Task: estimate the ωB97X-D3(BJ) result for the gas-phase conversion of SiH2I2 to SiH2IOC(CH3)(O) via protonolysis by CH3C(O)OH with release of HI.
Answer: activation entropy at 298 K and 1 bar relative to the separated reactants on the singlet surface -180.9 J/(mol K) and zero-point energy correction to the activation enthalpy from separated reactants (singlet pathway) 4.6 kJ mol⁻¹

Q: What does ωB97X-D3(BJ) give for the gas-phase conversion of MoI4 to Mo(CH3O)I3 via protonolysis by CH3OH with release of HI?
A: The entropy of activation at 298 K and 1 bar relative to the separated reactants on the triplet path is -154.4 J/(mol K) and the zero-point energy contribution to the activation enthalpy relative to the separated reactants on the triplet pathway is -11.9 kJ mol⁻¹.